a short-circuited Ru(0001)/Hf0.5Zr0.5O2(100)/Ru(0001) capacitor with a tetragonal (P42/nmc) film (8 cation planes thick, ordered alloy, clamped to the polar phase's lattice, pseudocubic indices, fourfold axis in the plane along the polar phase's long axis, hcp Ru strained to fit the film, abrupt single-domain model) was studied in LDA on r2SCAN+rVV10 geometries (remark: not checked against measurements; the electrode is strained by up to 5.9%), where its relative energy E_rel (reference: same electrode/film/electrode stack with a polar film) equals 73 meV per formula unit and its energy relative to the polar capacitor attributable to the two interfaces plus the field equals 0.16 J/m².
An O atom (bonded to 3 In and 1 Zn; 3.93 Å from the defect) at interstitial H (charge +1; as a hydroxyl; nearest metals In at 2.6 Å, Ga at 2.7 Å, In at 2.7 Å, In at 2.8 Å and In at 2.8 Å) in a-In–Ga–Zn–O with cation ratio In:Ga:Zn = 3:1:1 was studied in r²SCAN (remark: not checked against measurements; a learned potential made the glass; without the cell's charged background, about 0.2 eV higher per unit of positive charge; with the core hole its sign may differ), where its O 1s BE shift (initial state only) vs. mean O BE of the defect-free film equals 0.08 eV and its change in the atom's initial-state O 1s binding energy on introducing the defect equals 0.00 eV.
Within LAK on r2SCAN geometries, an O atom (bonded to 2 In, 1 Ga and 1 Zn at 1.83 to 2.62 Å) in a-In–Ga–Zn–O with cation ratio In:Ga:Zn = 4:1:1 (defect-free, quenched sample 7) (remark: such values missed their lab check; a learned potential made the glass; the sign means little, as η is near 1) is found to have a ¹⁷O quadrupole coupling C_Q (eQV_zz/h) of -3.78 MHz.
the reaction cyclo[CH2CH2CH2CH2CH]* → cyclo[CH2CH2CH2CHCH]* + H* on Mo/N-terminated β-Mo2N(001) was studied in rev-vdW-DF2 (remark: this method missed its lab check), where its ETS − EIS, with the adsorbed reactant as initial state equals 0.38 eV.